First-principles data

With LAK on r2SCAN geometries, we obtain for an O atom (bonded to 1 In and 3 Zn; 3.24 Å from the defect) at an O vacancy (charge +2; the missing O was bonded to 3 In; nearest metals In at 2.2 Å, In at 2.4 Å, In at 2.6 Å, In at 3.2 Å and Zn at 3.3 Å) in amorphous In-Zn oxide (In:Zn = 2:1) (remark: such values missed their lab check; a learned potential made the glass) an electric quadrupole coupling constant C_Q of the O-17 nucleus of 1.53 MHz.
Calculations on an O atom (bonded to 3 In and 2 Zn; to 2 In and 2 Zn without the defect; 3.94 Å from the defect) at interstitial H (charge +1; as a hydroxyl; nearest metals Zn at 2.3 Å, In at 2.5 Å, Zn at 2.7 Å, Zn at 2.7 Å and Zn at 2.8 Å) in amorphous In-Zn oxide (In:Zn = 1:3) with DFT-r2SCAN (remark: such values missed their lab check; a learned potential made the glass; includes a lasting rearrangement of the glass) yield an electric quadrupole coupling constant C_Q of the O-17 nucleus of -1.43 MHz and an electric field gradient asymmetry parameter of 0.89.
Calculations on an O atom (bonded to 2 In, 1 Ga and 1 Zn; 3.08 Å from the defect) at interstitial H (charge -1; as H on metal; nearest metals In at 1.8 Å, Zn at 1.8 Å, Ga at 2.8 Å, In at 2.9 Å and Zn at 3.0 Å) in amorphous In-Ga-Zn oxide (In:Ga:Zn = 4:2:3) with HSE06 on r2SCAN geometries (remark: such values missed their lab check; a learned potential made the glass; usually not the lowest form at this charge) yield an electric quadrupole coupling constant C_Q of the O-17 nucleus of 2.46 MHz.
With DFT-r2SCAN, we obtain for an O atom (bonded to 2 In and 1 Ga; 3.80 Å from the defect) at interstitial H (charge -1; as a hydroxyl; nearest metals Ga at 2.4 Å, In at 2.6 Å, In at 2.6 Å, Zn at 3.0 Å and Ga at 3.2 Å) in amorphous InGaZnO4 (cooled at 270 K/ps) (remark: such values missed their lab check; a learned potential made the glass; it may ionize in a larger cell; metals trap two of the electrons, and in HSE06 such forms are almost never as stable as charge +1; includes a lasting rearrangement of the glass) an electric quadrupole coupling constant C_Q of the O-17 nucleus of 4.51 MHz and an electric field gradient asymmetry parameter of 0.57.